## Ti$_8$Ga$_5$N$_4$ (titanium gallium nitride) (space group #187)
DFT (PBEsol) results
volume: 13.0 Å³/atom

## Ca$_2$IrO$_4$ (calcium iridium oxide) (space group #189)
DFT (r2SCAN) results
elongation ratio of the Wulff shape: 1.35
flatness of the Wulff polyhedron: 1
fraction of the Wulff shape covered by the predominant {hkl} family: 55 %
average surface energy γ$_{avg}$ of the Wulff particle: 1.18 J/m2
formation energy of a 5 nm nanoparticle: -2.131 eV/atom
sphericity of the equilibrium crystal shape: 0.93

## Ca$_2$PaN$_3$ (calcium protactinium nitride) (space group #12)
hybrid DFT (HSE06) results
computed band gap E$_g$: 2.83 eV

## KTi6O4N4 (space group P21/m)
DFT (r2SCAN) results
calculated density: 4.26 g/cm³
atomization energy per atom: 6.41 eV/atom
DOS at E$_F$: 0.401 per eV per atom

## Dy$_3$Al$_5$O$_{12}$ garnet
DFT (r2SCAN) results
bulk modulus B: 192 GPa

## Al$_{17}$O$_{21}$N$_3$ (space group #8)
r2SCAN+rVV10 results
G-modulus: 132 GPa
elastic modulus: 331 GPa

## FeAl (space group R-3m)
DFT (r2SCAN) results
spin polarization of the current (negative for minority spin): 79 %
smallest principal value of the plasma frequency tensor: 3.26 eV
largest principal plasma frequency: 3.29 eV
resistivity–mean free path product: 22.5 10⁻¹⁶ Ω m²
best-axis ρλ product: 19.7 10⁻¹⁶ Ω m²
ρ$_{0λ}$ along the worst transport axis: 24.3 10⁻¹⁶ Ω m²

## La-Ir-In compound La$_3$IrIn$_4$ (space group #140)
DFT (r2SCAN) results
G-modulus: 16 GPa
elastic modulus: 44 GPa

## Bi$_2$Se (bismuth selenide) (space group #164), (0001) surface plane
r2SCAN+rVV10 results
workfunction: 5.13 eV

## Na$_2$Ba$_4$O$_5$ (sodium barium oxide) (space group #166), (0001) surface plane
band alignment in G0W0 (on r2SCAN's bands) results
ionisation potential of the most stable crystal face from one-shot GW: 3.73 eV
EA (G0W0): -0.86 eV

## KCuRh$_2$Se$_4$ (potassium copper rhodium selenide) (space group #63)
r2SCAN+rVV10 results
net magnetization: 0.00 Bohr magnetons per atom

## AgCd11Zn4Te15F (space group Cm)
HSEsol results
enthalpy of formation: -0.57 eV/atom

## CsCaAu$_2$As$_2$ (cesium calcium gold arsenide) (space group #164)
DFT (r2SCAN) results
net magnetization: 0.00 Bohr magnetons per atom

## Cs$_{11}$KMg$_2$Ge$_{16}$ (cesium potassium magnesium germanide) (space group #4)
DFT (r2SCAN) results
calculated density: 3.56 g/cm³
energy relative to competing phases: 16 meV per atom
atomization energy per atom: 2.76 eV/atom

## BaZr$_4$N$_6$ (barium zirconium nitride) (space group #13), He at an interstitial site ($\mathrm{He_{i}}$)
DFT (r2SCAN) results
binding energy of a single interstitial He atom: -0.14 eV
effective volume of one added helium atom: 0.6 Å^3
He-induced change in net cell magnetic moment (one atom added): 0.00 μB

## Re3C2 (space group P63/mmc)
DFT (r2SCAN) results
G-modulus: 276 GPa
elastic modulus: 681 GPa